First-principles data

The (100) surface plane of Cd2HgS3 (Cmc21, #36) (thickness t = 6.2 Å) was studied in PBEsol+D3, where its calculated E_g^dir equals 1.816 eV.